cubic Hf$_{2}$Ni$_{6}$Ga$_{5}$ (Pm-3, #200); r2SCAN; density ρ: 10.16 g/cm3; energy relative to competing phases: 32 meV per atom; cohesive energy E$_{c}$: 4.73 eV per atom; DOS at the Fermi level: 0.45 per eV per atom
Ca3WInAs5 (Cm), no spin; r2SCAN; density ρ: 5.25 g/cm3; cohesive energy E$_{c}$: 3.81 eV per atom; DOS at the Fermi level: 0.17 per eV per atom
trigonal Ga$_{2}$AlB$_{3}$ (P-3, #147); r2SCAN; density ρ: 4.51 g/cm3; energy relative to competing phases: 171 meV per atom; cohesive energy E$_{c}$: 4.51 eV per atom; DOS at the Fermi level: 0.21 per eV per atom
Sr2FeAuS4 (Pccm); r2SCAN; density ρ: 4.35 g/cm3; energy relative to competing phases: 121 meV per atom; cohesive energy E$_{c}$: 4.25 eV per atom; DOS at the Fermi level: 0.24 per eV per atom